Calculated properties

Crystal	Space group	System	Method	Remark	Result
In-Zn-O in the amorphous phase (In:Zn at. ratio 1:5)	-	H that isn't a hydroxyl's at interstitial H (charge 0; with a neutral H atom or a hole on O)	LAK on r²SCAN geometries	a learned potential made the glass; such forms are almost never the stable ones; some sites aren't minima in HSE06; some sites ionize in HSE06	⟨a_iso(¹H)⟩ over 10 sites 593 MHz; ¹H hyperfine Fermi contact term (minimum over 10 sites) 235 MHz; maximum ¹H Fermi contact term among 10 sites 905 MHz; 1σ width of the distribution of ¹H isotropic hyperfine couplings over 10 sites 190 MHz
α-germanium monoselenide	-	Sn-for-Se substitution	DD-RSH-CAM	a charge may not be stable	E(0/-1) - E_VBM 0.81 eV; E_CBM - E(0/-1) 0.49 eV; E(-1/-2) - E_VBM 0.82 eV; E_CBM - E(-1/-2) 0.48 eV
a free-standing (011) film of 8 cation layers cut from polar orthorhombic (Pca21) ZrO2	-	polar axis c, with 1 H2O taken up on each face and 1 × (H⁺ taken off on the positive face and H⁺ added on the negative face) per 38 Å² cell	one-shot HSE06 on r²SCAN+rVV10 orbitals and geometries	this method missed its lab check; sensitive to the arrangement of H; the k-mesh can miss a band edge	ionisation potential from the bulk valence band maximum at the positively polarised face 8.00 eV; IE from the bulk valence band edge (P⁻ face) 7.88 eV
amorphous InGaZnO4 with a low mass density of 5.53 g cm⁻³	-	O atom (bonded to 2 In and 1 Ga; 3.05 Å from the defect) at interstitial H (charge -1; as H on metal; nearest metals In at 1.8 Å, In at 2.0 Å, In at 3.3 Å, Zn at 3.4 Å and Ga at 3.4 Å)	r2SCAN	such values missed their lab check; a learned potential made the glass; usually not the lowest form at this charge	¹⁷O C_Q 2.61 MHz; electric-field-gradient (EFG) asymmetry η 0.76
solid W(C11H14)(CO)3 (C11H14 has SMILES CC1Cc2ccccc2C1C)	-	molecular crystal, space group P212121, 4 formula units per primitive cell, hypothetical packing copied from the Cr analogue	r²SCAN+rVV10//rev-vdW-DF2	the same calculation in rev-vdW-DF2 missed its lab check on differences between like compounds	sublimation energy excluding zero-point and thermal contributions 130.3 kJ/mol; approximate solid-to-gas enthalpy change at 298 K (static energy change − 2RT) 125.3 kJ/mol
gas-phase reaction AlH2(N(CH3)2) → AlH(N(CH3)2) + H	-	-	a collision-limit estimate on ωB97M-V//PBE0-D3(BJ) with Lindemann falloff	not checked against measurements	log10 of the upper-bound first-order rate constant (s⁻¹) at 300 °C under 100 Pa of N2 -16.5
rutile-phase TiO2 containing 2 Al in place of Ti and 1 vacant O site per 8 formula units	-	lowest arrangement found, (110) film clamped to the lattice of RuO2, space group Cm	HSE06 on r²SCAN+rVV10 geometries	not checked against measurements	theoretical bandgap 3.81 eV
OH-terminated m-HfO2(-111) (terminal OH: 2.3 nm⁻², bridging OH: 2.3 nm⁻²)	-	O atom (in C6H18HfN3O3; bonded to H and O; donating an H bond to O) of the adsorbed product of the step O-Hf(NMe2)3* + O3 → O-Hf(NMe2)2(NMeCH2-OOOH)* (earlier: Hf(NMe2)4 binds at O-H and loses NMe2 as HNMe2), coverage 0.76 per nm²	r²SCAN ΔSCF on r²SCAN+rVV10 geometries	not checked against measurements; the product may have lower forms; less sure, as electrons probably drifted into a level that the hole pulls down	O 1s XPS chemical shift referenced to the O-bonded O atom of gas-phase O3 -3.23 eV; final-state relaxation contribution to the O 1s chemical shift referenced to O bonded to O in the free O3 molecule -2.08 eV
YAl3N4	Cm	Si on Y's site, an ordered alloy	r2SCAN	-	r_min(Si–N), charge state q = +1 1.75 Å; displacement of Si from the lattice site in charge state +1 0.03 Å
an isolated pair of neutral Co atoms	-	lowest electronic state found, relative to the separate atoms	scalar-relativistic CCSD(T)	not checked against measurements	two-body interaction energy at 2 Å separation -0.560 eV
layered hexagonal (held flat) AlN with Ca on 25% of the cation sites and Ta on 12.5% of the cation sites	-	stress-free, one quasi-random Al30Ca12Ta6N48 cell	LDA	not checked against measurements	energy referenced to the wurtzite polymorph 106.2 meV per formula unit
the reaction CH3NH2* → CH2NH2* + H* on Co/Si-terminated CoSi(100)	-	-	rev-vdW-DF2	this method missed its lab check	reaction barrier measured from the adsorbed reactant 1.06 eV; energy of the activated complex relative to the reactant in the gas phase -0.38 eV